First-principles data

Compound	Space group	Method	Remark	Result
tetragonal ordered InP<sub>0.5</sub>As<sub>0.25</sub>Sb<sub>0.25</sub>	P-42m	MACE-MPA-0+D3(BJ) (machine-learned potential)	-	elastic constant C<sub>44</sub> 31.18 GPa; ν<sub>H</sub> 0.338; H<sub>V</sub> (empirical estimate) 3.272 GPa; longitudinal sound speed in the polycrystalline material 4.128 km/s; S-wave velocity of the polycrystalline material 2.041 km/s; elastic Debye temperature θ<sub>D</sub> 222.9 K
cubic ordered Rb<sub>0.5</sub>K<sub>0.5</sub>MgF<sub>3</sub>	Fm-3m	DFT-r2SCAN	doubtful	harmonic mean of the directional hole effective masses 2.526 mₑ